First-principles data

## Mn₃Ag₁₁ (C2/m)
GGA-PBEsol results
D_calc: 9.936 g/cc
nearest-neighbor distance averaged over all atoms: 2.809 Å
a-axis length: 9.042 Å
lattice parameter b: 3.973 Å
cell parameter along the c axis: 12.69 Å
conventional unit cell angle β: 97.67 degrees

## ScNiC₂ (Amm2)
GGA-PBEsol results
D_calc: 5.113 g/cc
nearest-neighbor distance averaged over all atoms: 1.770 Å
a-axis length: 3.229 Å
lattice parameter b: 4.434 Å
cell parameter along the c axis: 5.792 Å
Ni-site bond length averaged over the 4 nearest neighbours: 1.907 Å